Computed values

Calculations on tetragonal Ti₂Fe₂In (space group P4/mbm) with r2SCAN (remark: doubtful) yield a N(E) within ~0.2 eV of EF of 0.660 states/eV per atom, a DOS spin polarization near EF of -3.60 % and a maximum atom-resolved spin moment of 2.315 Bohr magnetons.